Calculated properties

Cs3Na3As2 in R-3m / G0W0 from r²SCAN (with r²SCAN's spin-orbit coupling added) / calculated least direct gap by G0W0 with spin-orbit coupling: 1.23 eV / calculated excess of the least direct gap over the band gap by G0W0 with spin-orbit coupling: 0.14 eV
KScSe2 in R-3m / r²SCAN+rVV10 / lowest optical vibration: 114 cm⁻¹ / highest vibration at Γ, with the longitudinal shift: 299 cm⁻¹
cubic CuNi3O4 in Pm-3m / r2SCAN / volume: 9.1 Å³/atom
CrWHS4 in P3m1 / r²SCAN+rVV10 / formation energy: -0.70 eV/atom
tetragonal Be2GeSe4 in I-4 / r2SCAN / density: 4.67 g/cm³ / energy above competing phases: 44 meV/atom / cohesive energy: 3.71 eV/atom
trigonal Li3LaSb2 in P-3m1 / r²SCAN+rVV10 with independent particles and G0W0's gap, where absorption reaches 1 per μm (remark: by direct transitions alone, 0.83 eV above the indirect gap) / photon energy at which absorption reaches 1 per μm: 1.20 eV
tetragonal PrHoO2Te in I4mm / r2SCAN / formation energy: -3.20 eV/atom
LaPd5Al2 in I4/mmm / r2SCAN / volume: 16.5 Å³/atom